{"compound": "hexagonal Zr3Ti3GeSi2", "space_group": "P-62m", "method": "PET-OMAD-S (machine-learned potential)", "elastic constant C44 [GPa]": 83.65, "Poisson's ratio (Hill average)": 0.268, "longitudinal speed of sound in a polycrystal [km/s]": 6.056, "transverse speed of sound in a polycrystal [km/s]": 3.409, "elastic Debye temperature [K]": 435.9}
{"compound": "hexagonal Ta2Fe3Ga", "space_group": "P6_3/mmc", "method": "SevenNet-l3i5 (machine-learned potential)", "elastic constant C44 [GPa]": 27.98, "Poisson's ratio (Hill average)": 0.376, "longitudinal speed of sound in a polycrystal [km/s]": 4.472, "transverse speed of sound in a polycrystal [km/s]": 1.995, "elastic Debye temperature [K]": 280.9}
{"compound": "tetragonal Ag4CuIn", "space_group": "P4/mmm", "method": "MACE-MPA-0 (machine-learned potential)", "elastic constant C44 [GPa]": 23.41, "Poisson's ratio (Hill average)": 0.399, "longitudinal speed of sound in a polycrystal [km/s]": 3.155, "transverse speed of sound in a polycrystal [km/s]": 1.294, "elastic Debye temperature [K]": 166.5}
{"compound": "BaCaAs2", "space_group": "P-6m2", "method": "PBEsol", "elastic constant C44 [GPa]": 28.77, "Poisson's ratio (Hill average)": 0.263, "longitudinal speed of sound in a polycrystal [km/s]": 4.106, "transverse speed of sound in a polycrystal [km/s]": 2.330, "elastic Debye temperature [K]": 247.2}
{"compound": "IrNi2Sb6", "space_group": "P-31m", "method": "MACE-MPA-0 (machine-learned potential)", "elastic constant C44 [GPa]": 66.05, "Poisson's ratio (Hill average)": 0.289, "longitudinal speed of sound in a polycrystal [km/s]": 4.371, "transverse speed of sound in a polycrystal [km/s]": 2.381, "elastic Debye temperature [K]": 280.8}
{"compound": "Nb2CrFe3", "space_group": "P63/mmc", "method": "MACE-MPA-0 (machine-learned potential)", "elastic constant C44 [GPa]": 48.17, "Poisson's ratio (Hill average)": 0.349, "longitudinal speed of sound in a polycrystal [km/s]": 5.347, "transverse speed of sound in a polycrystal [km/s]": 2.575, "elastic Debye temperature [K]": 363.1}
{"compound": "V2Pd", "space_group": "P4/nmm", "method": "PET-OMat-S (machine-learned potential)", "elastic constant C44 [GPa]": 47.99, "Poisson's ratio (Hill average)": 0.382, "longitudinal speed of sound in a polycrystal [km/s]": 5.332, "transverse speed of sound in a polycrystal [km/s]": 2.333, "elastic Debye temperature [K]": 324.7}
{"compound": "trigonal CaMg2P2O8", "space_group": "P-3", "method": "MACE-MPA-0 (machine-learned potential)", "elastic constant C44 [GPa]": 26.49, "Poisson's ratio (Hill average)": 0.326, "longitudinal speed of sound in a polycrystal [km/s]": 6.835, "transverse speed of sound in a polycrystal [km/s]": 3.475, "elastic Debye temperature [K]": 482.9}